- Al(111) on SiO2(001) (α-cristobalite structure): r2SCAN+rVV10 interface spacing 1.25 Å
- ScGa2/diamond(110) contact: r2SCAN specific interfacial energy 3.57 J m-2
- In0.625Al0.375As0.4375Sb0.5625/In0.8125Ga0.1875As on GaSb(001): HSE06+SOC barrier height for electrons going from In0.625Al0.375As0.4375Sb0.5625 to In0.8125Ga0.1875As -0.746 eV, barrier height for holes going from In0.625Al0.375As0.4375Sb0.5625 to In0.8125Ga0.1875As 0.230 eV, theoretical band gap of In0.625Al0.375As0.4375Sb0.5625 0.737 eV, theoretical band gap of In0.8125Ga0.1875As 0.221 eV
- YScO3(100) (Pnma) grown on IrO2(100) (P42/mnm): r2SCAN+rVV10 (remark: an idealized interface; this method failed its lab check) ion-relaxed inverse interfacial capacitance Ci⁻¹ 1.1 m²/F, interface contribution to EOT (relaxed ions) 0.4 Å
- TbN(100) (Fm-3m) grown on La2SiO5(100) (P21/c): r2SCAN+rVV10 interface separation energy 0.96 J m-2, shortest interatomic distance across the interface 2.31 Å, interfacial dipole energy 0.67 eV
- Al0.25Ga0.75As on (001) GaAs with Bi substitution for As at the interface, 2D concentration of 1.56×10¹⁴ atoms per cm²: r2SCAN interfacial segregation energy relative to bulk GaAs 0.00 eV, interfacial segregation energy relative to bulk Al0.25Ga0.75As -0.10 eV, ΔE for solute transfer (bulk GaAs → bulk Al0.25Ga0.75As) 0.10 eV, band offset shift (Al0.25Ga0.75As − GaAs) 0.00 eV
- P63/mmc NiAs(10-10) on I-42d AgAlS2(101): r2SCAN+rVV10 (remark: this method failed a lab check: work of separation) interface separation energy 0.83 J m-2
- Ta3B4/Ge(001) contact: r2SCAN specific interfacial energy 1.83 J m-2